formula & functional & remark & minimum bond length from adsorbed-species aluminum to surface cobalt [Å] & shortest Al(adsorbate)–Al(surface) bond length [Å] & minimum bond length from adsorbed-species chlorine to surface cobalt [Å] & Al–C bond distance in the adsorbate [Å] & Al–Cl bond distance in the adsorbate [Å] \\
\hline
Al(CH$_3$)$_2$Cl adsorbed on CoAl(110) exposing both Al and Co atoms & rev-vdW-DF2 & some starts fell apart, so it may be short-lived & 2.53 & 3.02 & 2.30 & 1.99 & 2.41 \\